First-principles data

* Pr3Cu3Sb4 (I-43d): r2SCAN principal EFG component Vzz at the Cu site -0.28 ×10²¹ V/m², electric field gradient asymmetry η at the copper nucleus 0.00, magnitude of the Cu quadrupole coupling constant 1.48 MHz, highest ν_NQR(Cu) 0.741 MHz, principal EFG component Vzz at the Sb site -18.0 ×10²¹ V/m², electric field gradient asymmetry η at the antimony nucleus 0.00
* K₄HfO₄ (potassium hafnium oxide) (P1̄, No. 2): r2SCAN principal EFG component Vzz at the Hf site -10.8 ×10²¹ V/m², electric field gradient asymmetry η at the hafnium nucleus 0.57, magnitude of the Hf quadrupole coupling constant 880 MHz, highest ν_NQR(Hf) 182 MHz
* CoNbTe₅ (cobalt niobium telluride) (Cmcm, No. 63): r2SCAN+rVV10 principal EFG component Vzz at the Co site -1.62 ×10²¹ V/m², electric field gradient asymmetry η at the cobalt nucleus 0.49, magnitude of the Co quadrupole coupling constant 16.4 MHz, highest ν_NQR(Co) 3.43 MHz, principal EFG component Vzz at the Nb site -1.71 ×10²¹ V/m², electric field gradient asymmetry η at the niobium nucleus 0.72
* Y₃CuGa₃Si₂ (yttrium copper gallium silicide) (P6̄2m, No. 189): r2SCAN principal EFG component Vzz at the Ga site -4.02 ×10²¹ V/m², electric field gradient asymmetry η at the gallium nucleus 0.56, magnitude of the Ga quadrupole coupling constant 16.6 MHz, highest ν_NQR(Ga) 8.74 MHz, principal EFG component Vzz at the Si site -4.35 ×10²¹ V/m², electric field gradient asymmetry η at the silicon nucleus 0.00
* BaLa2O4 (Pnma): r2SCAN principal EFG component Vzz at the Ba site 5.46 ×10²¹ V/m², electric field gradient asymmetry η at the barium nucleus 0.37, magnitude of the Ba quadrupole coupling constant 31.1 MHz, highest ν_NQR(Ba) 15.9 MHz
* TaPd₂Pt₄ intermetallic (C2/m, No. 12): r2SCAN principal EFG component Vzz at the Ta site 6.59 ×10²¹ V/m², electric field gradient asymmetry η at the tantalum nucleus 0.91, magnitude of the Ta quadrupole coupling constant 505 MHz, highest ν_NQR(Ta) 98.5 MHz, principal EFG component Vzz at the Pd site -3.68 ×10²¹ V/m², electric field gradient asymmetry η at the palladium nucleus 0.94
* SbSe (C2/m): r2SCAN+rVV10 principal EFG component Vzz at the Sb site -26.4 ×10²¹ V/m², electric field gradient asymmetry η at the antimony nucleus 0.46, magnitude of the Sb quadrupole coupling constant 347 MHz, highest ν_NQR(Sb) 100 MHz, principal EFG component Vzz at the Se site -36.3 ×10²¹ V/m², electric field gradient asymmetry η at the selenium nucleus 0.22
* Mg₄ZnSn₃ intermetallic (P4/mmm, No. 123): r2SCAN principal EFG component Vzz at the Zn site 0.60 ×10²¹ V/m², electric field gradient asymmetry η at the zinc nucleus 0.00, magnitude of the Zn quadrupole coupling constant 1.78 MHz, highest ν_NQR(Zn) 0.535 MHz